Q: What does r²SCAN give for the Sc5Se4(120) surface [#87]?
A: The work function is 3.00 eV.

Q: What does HSE06 with spin-orbit coupling give for Bi4O7 [#2]?
A: The excess of the least direct gap over the band gap by HSE06 with spin-orbit coupling is 0.13 eV and the narrowing of HSE06's band gap by spin-orbit coupling is 0.05 eV.

Task: estimate the HSE06 result for Sr3ZnGa8(SeO3)16 [#1].
Answer: theoretical band gap with spin-orbit coupling 5.51 eV, density 4.60 g/cm³ and energy above competing phases 14 meV/atom

Task: estimate the r2SCAN+rVV10 result for Ta2Cr3Si [#194].
Answer: shear modulus 149 GPa and Young's modulus 376 GPa

Task: estimate the r²SCAN result for the (210) surface of BaOsGa3 [Pm-3m].
Answer: surface energy 1.11 J/m2

Q: What does r²SCAN give for lithium niobite (LiNbO2)?
A: The density is 5.75 g/cm³, the energy above competing phases is -117 meV/atom and the cohesive energy is 6.02 eV/atom.

Q: What does r²SCAN give for the La4PdCu3(001) surface [#25]?
A: The surface energy is 0.70 J/m2.

Task: estimate the r²SCAN result for the Ca32Ti7SnN32(111) surface [#1].
Answer: surface energy 1.23 J/m2